Compound & Space group & Method & Result \\
\hline
BaNi2In2 & C2/m & r²SCAN & mean Bader basin volume (Ba) 26.9 Å³; mean Bader basin volume (Ni) 17.2 Å³; mean Bader basin volume (In) 26.2 Å³ \\
C16H11Cl2CuN3O2 & P-1 & r²SCAN+rVV10 & mean Bader basin volume (Cu) 11.0 Å³; mean Bader basin volume (C) 9.7 Å³; mean Bader basin volume (O) 16.7 Å³; mean Bader basin volume (N) 11.4 Å³; mean Bader basin volume (H) 6.0 Å³; mean Bader basin volume (Cl) 31.3 Å³ \\
Y2CuO4 & I4/mmm & r²SCAN+U & mean Bader basin volume (Y) 12.2 Å³; mean Bader basin volume (Cu) 11.2 Å³; mean Bader basin volume (O) 12.6 Å³ \\
Co2ZrGe & Fm-3m & r²SCAN & mean Bader basin volume (Co) 13.2 Å³; mean Bader basin volume (Zr) 12.5 Å³; mean Bader basin volume (Ge) 16.1 Å³ \\
Mg4IrAg2 & R-3m & r²SCAN & mean Bader basin volume (Mg) 6.9 Å³; mean Bader basin volume (Ir) 32.7 Å³; mean Bader basin volume (Ag) 35.3 Å³ \\
C30H2F20O4Pt & P-1 & r²SCAN+rVV10 & mean Bader basin volume (Pt) 18.8 Å³; mean Bader basin volume (H) 5.6 Å³; mean Bader basin volume (C) 7.9 Å³; mean Bader basin volume (O) 13.1 Å³; mean Bader basin volume (F) 15.2 Å³ \\
NiAl2Se4 & R-3m & r²SCAN+rVV10 & mean Bader basin volume (Ni) 11.5 Å³; mean Bader basin volume (Al) 6.5 Å³; mean Bader basin volume (Se) 33.2 Å³ \\
Dy4Ir7Ge6 & Im-3m & r²SCAN & mean Bader basin volume (Dy) 14.3 Å³; mean Bader basin volume (Ir) 19.9 Å³; mean Bader basin volume (Ge) 15.7 Å³ \\